compound; measured; method; calculated minimum vertical band gap [eV]
cubic TeZn; band gap 2.2 eV (sphalerite); HSE06; 2.005